At the N12 level, a neutral V_Fe center (11-fold site) in hexagonal Fe3GeTe2 (P63/mmc, hexagonal) (36-atom simulation cell, with respect to the elemental phases) (remark: doubtful: it includes the strain energy of another functional's geometry) shows an E_form of 1.13 eV. According to r²SCAN+rVV10, a neutral V_Tl center in monoclinic Tl2Cu2HfSe4 (C2/m, monoclinic) (27-atom simulation cell, with respect to the elemental phases) (remark: doubtful: it includes the strain energy of another functional's geometry) has an E_form of 0.81 eV. At the SOGGA level, a neutral V_Se center (site 3 of 4) in monoclinic Cd5ZnSe4Te2 (Cm, monoclinic) (36-atom simulation cell, with respect to the elemental phases) (remark: doubtful: it includes the strain energy of another functional's geometry) shows an E_form of 2.92 eV. At the PET-MAD-S 1.6 (machine-learned potential) level, a neutral Mg_Ag center (8-fold site) in rhombohedral Mg3Ag4Al (R-3m, rhombohedral) (32-atom simulation cell, with respect to the elemental phases) shows an E_form of 0.62 eV. According to DFT (r2SCAN), a neutral V_Mg center in tetragonal MgCoB (P4/nmm, tetragonal) (24-atom simulation cell, with respect to the elemental phases) has an E_form of 1.63 eV. According to DFT-PBEsol, a neutral Cu-on-In antisite in CuInTe2 (R3m) (28-atom cell, from the pure elements) has an E_form of 0.35 eV. At the PET-OMat-S (machine-learned potential) level, a neutral V_Ag center (site 3 of 3) in tetragonal Sr2Ag4ZnSn3 (P-4m2, tetragonal) (30-atom simulation cell, with respect to the elemental phases) shows an E_form of 0.39 eV. At the WC level, a neutral V_O center (site 3 of 4) in orthorhombic Hf2TiSiO8 (Cmm2, orthorhombic) (24-atom simulation cell, with respect to the elemental phases) (remark: doubtful: it includes the strain energy of another functional's geometry) shows an E_form of 6.15 eV. At the SevenNet-0 (machine-learned potential) level, a neutral Hg_Ba center in cubic RbBaHgBi (F-43m, cubic) (32-atom simulation cell, with respect to the elemental phases) shows an E_form of 1.96 eV. At the hybrid DFT (HSE06) level, a neutral V_Au center in tetragonal FeRh4AuGa2 (P4/mmm, tetragonal) (32-atom simulation cell, with respect to the elemental phases) (remark: doubtful: it includes the strain energy of another functional's geometry) shows an E_form of 1.10 eV. At the vdW-DF2 level, a neutral V_Ni center in orthorhombic Ta2Rh5Ni (Pbam, orthorhombic) (32-atom simulation cell, with respect to the elemental phases) (remark: doubtful: it includes the strain energy of another functional's geometry) shows an E_form of 1.27 eV. At the DFT-PBEsol level, a neutral Ba vacancy (9-fold site) in Ba3Mg2Cu2Sb4 (P-3m1) (44-atom cell, from the pure elements) shows an E_form of 4.01 eV. At the DFT-PBEsol level, a neutral V_La center (site 2 of 2) in trigonal La3Rh9P2 (P-3m1, trigonal) (28-atom simulation cell, with respect to the elemental phases) shows an E_form of 6.09 eV. At the DFT-PBEsol level, a neutral Se vacancy (site 2 of 3) in Pb7S3Se3Te (P1) (28-atom cell, from the pure elements) shows an E_form of 2.23 eV. According to DFT (r2SCAN), a neutral V_N center in rhombohedral Hf6NO (R-3, rhombohedral) (32-atom simulation cell, with respect to the elemental phases) (remark: doubtful) has an E_form of 3.96 eV. According to vdW-DF-cx, a neutral Pd_Al center in rhombohedral Pd4In3Al (R3, rhombohedral) (32-atom simulation cell, with respect to the elemental phases) (remark: doubtful: it includes the strain energy of another functional's geometry) has an E_form of 1.63 eV. At the mBEEF level, a neutral Ir-on-Cu antisite in Mg2IrCu3 (R-3m) (24-atom cell, from the pure elements) (remark: doubtful: it includes the strain energy of another functional's geometry) shows an E_form of 0.17 eV. At the DFT-PBEsol level, a neutral V_Co center in tetragonal Hf2Co2Pt2ZnAl (P-4m2, tetragonal) (32-atom simulation cell, with respect to the elemental phases) shows an E_form of -0.06 eV. According to r²SCAN+D4, a neutral Se vacancy (site 5 of 5) in Hg3Zn5S3Se5 (P3m1) (48-atom cell, from the pure elements) has an E_form of 3.83 eV. At the DFT-PBEsol level, a neutral C_i center in orthorhombic VCr3 (Cmcm, orthorhombic) (V-rich environment, 32 atoms per supercell) shows an E_form of 0.88 eV. At the r²SCAN+SOC level, a neutral Zn-on-In antisite in Y2Zn2In (P4/mbm) (30-atom cell, from the pure elements) (remark: doubtful: it includes the strain energy of another functional's geometry) shows an E_form of 0.90 eV. According to DFT (r2SCAN), a neutral Hf_Fe center in trigonal Hf3FeCo2 (P-3m1, trigonal) (36-atom simulation cell, with respect to the elemental phases) has an E_form of 2.62 eV. At the DFT (r2SCAN) level, a neutral V_Cu center in cubic KCuF3 (Pm-3m, cubic) (40-atom simulation cell, with respect to the elemental phases) (remark: doubtful) shows an E_form of 2.11 eV. According to r²SCAN+SOC, a neutral Sr vacancy (next to 7 Cu and 6 Sr) in Sr4Cu3Ga (Pmm2) (32-atom cell, from the pure elements) (remark: doubtful: it includes the strain energy of another functional's geometry) has an E_form of 1.57 eV.